Calculated properties

T′-phase lanthanum copper oxide, Si$_{O}$ (6-fold site), sublattice concentration 1/20 by PBEsol (remark: doubtful: the cell's symmetry or starting geometry may have kept it from a lower structure) -> electronic density of states near the Fermi level (within about 0.4 eV) 0.164 states/eV per atom
2H-tantalum(IV) selenide, N$_{Se}$, sublattice concentration 1/16 by HSE06+D3(BJ) (remark: doubtful: the cell isn't fully relaxed) -> electronic density of states near the Fermi level (within about 0.4 eV) 0.521 states/eV per atom
Cu$_2$RhSc (P4/mmm, No. 123), Ru$_{Rh}$, sublattice concentration 1/8 by PBEsol -> electronic density of states near the Fermi level (within about 0.4 eV) 0.190 states/eV per atom
AuIrTi$_4$ (P4/mmm, No. 123), Cu$_{Ir}$, sublattice concentration 1/4 by vdW-DF-C09 -> electronic density of states near the Fermi level (within about 0.4 eV) 0.640 states/eV per atom
Yb4Rh7Sb6 (Im-3m), Ag substituting for Rh (6-fold site), 1 in 14 by AM05 -> electronic density of states near the Fermi level (within about 0.4 eV) 0.385 states/eV per atom
RhIrTiMg (F$\bar{4}$3m, No. 216), Ag$_{Rh}$, sublattice concentration 1/8 by HSE06 -> electronic density of states near the Fermi level (within about 0.4 eV) 0.220 states/eV per atom
LaRh4Ge2 (P42/mnm) by rMS-RPBEl -> electronic density of states near the Fermi level (within about 0.4 eV) 0.657 states/eV per atom
AlTaTiC (P$\bar{6}$m2, No. 187), Mn$_{Ti}$, sublattice concentration 1/8 by PBEsol -> electronic density of states near the Fermi level (within about 0.4 eV) 0.369 states/eV per atom, spin polarisation in the vicinity of the Fermi level -1.52 %, total magnetization of the cell 1.224 μ_B, largest atomic spin magnetic moment 1.339 μ_B
Pt6Ge3Si (C2/m), neutral Ge-on-Pt antisite (next to 3 Ge, 5 Pt and 2 Si), 30-atom cell by BEEF-vdW -> electronic density of states near the Fermi level (within about 0.4 eV) 0.345 states/eV per atom
Ti$_4$Zr$_2$HfN$_7$ (R3m, No. 160), Pb$_{Ti}$ (site 1 of 4), 8.33% Pb doping by HSEsol -> electronic density of states near the Fermi level (within about 0.4 eV) 0.235 states/eV per atom
Al$_5$CuTi (R3m, No. 160), Zr$_{Ti}$, sublattice concentration 1/4 by HSE06 -> electronic density of states near the Fermi level (within about 0.4 eV) 0.454 states/eV per atom
Au$_4$Sr$_2$Ge$_3$As (P$\bar{4}$m2, No. 115), Va$_{Ge}^{0}$ (4-fold site), simulation box of 30 atoms by r2SCAN -> electronic density of states near the Fermi level (within about 0.4 eV) 0.374 states/eV per atom
ordered ScNbFeSi$_{1.5}$Ge$_{0.5}$ (Cm, No. 8) by PBEsol -> electronic density of states near the Fermi level (within about 0.4 eV) 0.763 states/eV per atom, formation energy referenced to the C2/m phases of ScNbFeSi$_2$ and ScNbFeGe$_2$ 30.38 meV per atom
Zn$_4$PdPt$_3$Ca$_2$ (P$\bar{4}$m2, No. 115), Li$_{Zn}$ (site 2 of 3), sublattice concentration 1/16 by r2SCAN+D3(BJ) -> electronic density of states near the Fermi level (within about 0.4 eV) 0.291 states/eV per atom
Al$_7$AgCa$_2$ (P4mm, No. 99), Va$_{Ag}^{0}$, simulation box of 40 atoms by r2SCAN -> electronic density of states near the Fermi level (within about 0.4 eV) 0.253 states/eV per atom
Sn$_6$Ge$_{14}$As (P1, No. 1), far configuration by vdW-DF-cx -> electronic density of states near the Fermi level (within about 0.4 eV) 0.224 states/eV per atom
Y4SiSeS2 (P2/m) by HSE06 -> electronic density of states near the Fermi level (within about 0.4 eV) 0.276 states/eV per atom
Heusler AlCo$_2$Nb (Fm$\bar{3}$m, No. 225), Cu$_{Co}$, 25% Cu doping by WC -> electronic density of states near the Fermi level (within about 0.4 eV) 0.542 states/eV per atom, spin polarisation in the vicinity of the Fermi level -5.62 %, total magnetization of the cell 2.289 μ_B, largest atomic spin magnetic moment 1.155 μ_B
W5MoIr5Cu (Pm), Ta substituting for W (site 5 of 5), 1 in 10 by MS0 -> electronic density of states near the Fermi level (within about 0.4 eV) 0.585 states/eV per atom
In$_6$IrSr (Pmma, No. 51), Va$_{Sr}^{0}$, simulation box of 32 atoms by PBEsol -> electronic density of states near the Fermi level (within about 0.4 eV) 0.333 states/eV per atom
NiPt$_5$Fe$_4$ (P4/mmm, No. 123), Mn$_{Pt}$ (site 3 of 3), 10% Mn doping by PBEsol -> electronic density of states near the Fermi level (within about 0.4 eV) 1.085 states/eV per atom, spin polarisation in the vicinity of the Fermi level -21.20 %, total magnetization of the cell 29.67 μ_B, largest atomic spin magnetic moment 3.276 μ_B
ordered MnCo$_4$Al$_{0.5}$In$_{2.5}$ (P2/m, No. 10) by r2SCAN -> electronic density of states near the Fermi level (within about 0.4 eV) 0.861 states/eV per atom, spin polarisation in the vicinity of the Fermi level -43.09 %, largest atomic spin magnetic moment 3.642 μ_B, formation energy referenced to the R$\bar{3}$m phases of MnCo$_4$In$_3$ and MnCo$_4$Al$_3$ 26.91 meV per atom
Ni$_4$CoY$_2$Ge$_3$ (P$\bar{4}$m2, No. 115) by LDA -> electronic density of states near the Fermi level (within about 0.4 eV) 0.857 states/eV per atom, spin polarisation in the vicinity of the Fermi level -18.84 %, largest atomic spin magnetic moment 1.387 μ_B
ordered Zr$_{0.25}$Ti$_{0.75}$N (Cmmm, No. 65), O$_{N}$ (next to 5 Ti and 1 Zr), 25% O doping by PBEsol -> electronic density of states near the Fermi level (within about 0.4 eV) 0.381 states/eV per atom